- BiSb3Se4Te2 [R3m, no. 160]: LDA (remark: doubtful: the gap is so narrow that the bands may be inverted) electron band mass 0.12 m_0
- Te2MoO9 [P-3m1, no. 164]: PBEsol electron band mass 0.23 m_0
- ordered Zr0.5Ti0.5Cl4 [P2, no. 3], under biaxial strain of +0.5% in the (001) plane: PBE+D3(BJ) (remark: doubtful) electron band mass 5.70 m_0
- Ba3Ga3Si2VO14 [P321, no. 150]: LAK (remark: doubtful) electron band mass 1.97 m_0
- HfLi8O6 [R-3, no. 148]: r2SCAN electron band mass 1.54 m_0
- Ti3Lu4O12 [R-3, no. 148], at a pressure of 4 GPa: rev-vdW-DF2 electron band mass 1.33 m_0
- Al4TeSe2S [P3m1, no. 156], uniaxially strained by -0.8% along [1-100]: LDA electron band mass 0.45 m_0
- HfGe2TiO8 [C2/m, no. 12], under biaxial strain of +1% in the (010) plane: PBEsol electron band mass 0.46 m_0
- AlAgO2 [R-3m, no. 166]: LDA electron band mass 0.32 m_0
- AgCdPO4 [Cmcm, no. 63], under biaxial strain of -0.5% in the (001) plane: PBEsol electron band mass 0.35 m_0
- Sr2ScNbO6 [I4/m]: mBJ (remark: doubtful) electron band mass 1.00 m_0
- ferroelectric NbLiO3, at a pressure of 6 GPa: r2SCAN (remark: doubtful) electron band mass 1.11 m_0
- WSSe [P-3m1, no. 164], under biaxial strain of -1% in the (0001) plane: PBE+D3(BJ) (remark: doubtful: the gap is so narrow that the bands may be inverted) electron band mass 0.63 m_0
- T1-phase NaNbO3 [Cmcm], -1.5% biaxial strain in the (001) plane: PBEsol (remark: doubtful) electron band mass 0.44 m_0
- AgCu3Br4 [P-43m, no. 215]: PBEsol electron band mass 0.11 m_0
- SiC3 [Imm2, no. 44]: GFN1-xTB (tight binding) electron band mass 0.74 m_0
- SnGeSi6O16 [C2, no. 5]: PBE electron band mass 0.79 m_0
- ordered Ge1.5Si1.5N4 [R3, no. 146], under biaxial strain of +0.8% in the (0001) plane: LDA electron band mass 0.40 m_0
- HfTiO4 [Pmmm], -3.6% uniaxial strain along [100]: r2SCAN (remark: doubtful) electron band mass 0.87 m_0
- HfZr3S8 [Amm2]: PBEsol electron band mass 0.16 m_0
- InYO3 [R32, no. 155]: AM05 electron band mass 0.33 m_0
- SnO [Pmn2_1, no. 31]: rSCAN electron band mass 0.32 m_0
- ZnCd2S2Se [Imm2, no. 44], +3% strain along [100], no Poisson relaxation: PBEsol electron band mass 0.10 m_0
- Cd4Zn2S3Se3 [P3m1]: PBEsol electron band mass 0.09 m_0